Within DFT (PBEsol), LaScO in P4/nmm is found to have a softest optical mode frequency at q = 0 (negative if unstable) of 48.38 1/cm.
Within SevenNet-l3i5 (machine-learned potential), Ca2LaLuCu2Se6 in Pm is found to have a softest optical mode frequency at q = 0 (negative if unstable) of 42.27 1/cm.
Within DFT (PBEsol), ScGaInBN4 in Pm is found to have a softest optical mode frequency at q = 0 (negative if unstable) of -466.9 1/cm, a mean electronic dielectric constant ε∞ of 7.259 and a directionally averaged long-wavelength refractive index of 2.694.
Within SevenNet-0 (machine-learned potential), Ag2HgGeSe4 in Pmn21 is found to have a softest optical mode frequency at q = 0 (negative if unstable) of 18.05 1/cm.
PbSn2CdS4 in P2/m was studied in PET-OMAD-S (machine-learned potential), where its softest optical mode frequency at q = 0 (negative if unstable) equals 41.47 1/cm.
C26H16 in P-1 (at p = 1.5 GPa) was studied in r2SCAN+D3(BJ), where its softest optical mode frequency at q = 0 (negative if unstable) equals 58.40 1/cm.
CdNbF6 in Fm-3m was studied in DFT (PBEsol), where its softest optical mode frequency at q = 0 (negative if unstable) equals -25.57 1/cm.
Within PET-OMat-S (machine-learned potential), Co2Pt2Ni7 in C2/m is found to have a softest optical mode frequency at q = 0 (negative if unstable) of 88.42 1/cm.
MgLi3 in Pm-3m was studied in DFT-LDA, where its softest optical mode frequency at q = 0 (negative if unstable) equals 239.4 1/cm.
monoclinic CBr4 in C2/c (at 6 GPa) was studied in PET-OMAD-S+D3(BJ) (machine-learned potential), where its softest optical mode frequency at q = 0 (negative if unstable) equals 18.91 1/cm.
Within PET-OMat-S (machine-learned potential), ZrRu8 in I4/mmm is found to have a softest optical mode frequency at q = 0 (negative if unstable) of 98.90 1/cm.
Pt2Ni2GeSi in P4mm was studied in MACE-MPA-0 (machine-learned potential), where its softest optical mode frequency at q = 0 (negative if unstable) equals 71.18 1/cm.
Pt4S in P-421c was studied in PET-OMat-S (machine-learned potential), where its softest optical mode frequency at q = 0 (negative if unstable) equals -52.11 1/cm.
Within DFT (PBEsol), TiTaGe in P4/nmm is found to have a softest optical mode frequency at q = 0 (negative if unstable) of 106.0 1/cm, a spectral reflectance at 589 nm of 53.28 %, a n at 589 nm of 3.584, an imaginary part of the refractive index at 589 nm of 3.110, a n at 193 nm of 1.892 and an imaginary part of the refractive index at 193 nm of 2.509.
Within DFT (PBEsol), Sr2Ga2Bi in Cmmm is found to have a softest optical mode frequency at q = 0 (negative if unstable) of 62.55 1/cm.
TaPt2Al5 in I4/mmm was studied in EAM (force field) (remark: doubtful: it relaxed to a cell whose proportions differ from the given one's by over 8%), where its softest optical mode frequency at q = 0 (negative if unstable) equals 61.04 1/cm.